{"compound": "pyridine adsorbed on Ge(100)-(2×1), with one OH and one H on each dimer, and every OH on the same side of the row", "system": "adsorbed without dissociation, 0.78/nm²", "method": "r2SCAN+rVV10", "shortest donor-H-to-acceptor distance in O-H···N hydrogen bonds from the surface [Å]": 1.73}
{"compound": "the reaction Mo(CH2CHCH2)4* → Mo(CH2CHCH2)3* + CH2CHCH2* on Mo(110)", "method": "harmonic transition-state theory on r2SCAN+rVV10//rev-vdW-DF2", "remark": "the same calculation in rev-vdW-DF2 missed its lab check on barriers", "log10 kf(200 °C) in s⁻¹": 5.5, "log10 kf(300 °C) in s⁻¹": 6.8, "log10 kf(400 °C) in s⁻¹": 7.8, "log10(k_rev/s⁻¹) at 300 °C, per site at unit coverages": -34.0, "log10 of the reactive sticking coefficient at 300 °C": 0.0}
{"compound": "In-Ga-Zn oxide (amorphous, 2:1:2 metal atomic ratio)", "system": "In atom (neighbours O at 2.07, 2.15, 2.21, 2.23, 2.23 and 2.25 Å; nearest metal Zn at 3.02 Å; 4.19 Å from the defect) at interstitial H (charge 0; as H on metal; nearest metals Zn at 1.7 Å, Zn at 2.8 Å, Ga at 2.9 Å, In at 3.2 Å and In at 3.3 Å)", "method": "LAK on r2SCAN geometries", "remark": "a learned potential made the glass; the structure isn't a minimum in HSE06; this form is never the stable one in HSE06", "Ns↑ − Ns↓ in the atom's PAW sphere [electrons]": -0.001, "p spin population ρp inside the atom's PAW sphere [electrons]": 0.001, "d-orbital spin population in the atom's PAW sphere [electrons]": 0.001}
{"compound": "a bilayer of WSSe (S-W-Se from the bottom) on WSSe (Se-W-S from the bottom) in AbA BcB stacking", "system": "sites lettered from the bottom, anions in capitals, doped by two symmetric gates, carriers at 300 K, atoms held fixed", "method": "r2SCAN+rVV10", "remark": "not checked against measurements; rough if the carriers fill a light pocket", "EF relative to the VBM (ps = 3×10¹³ cm⁻²) [meV]": -90, "EF relative to the VBM (ps = 1×10¹³ cm⁻²) [meV]": -20, "EF relative to the VBM (ps = 0.3×10¹³ cm⁻²) [meV]": 23, "Fermi energy measured from the conduction band edge at a sheet electron density of 0.3×10¹³ cm⁻² [meV]": -41, "Fermi energy measured from the conduction band edge at a sheet electron density of 1×10¹³ cm⁻² [meV]": -14, "Fermi energy measured from the conduction band edge at a sheet electron density of 3×10¹³ cm⁻² [meV]": 6}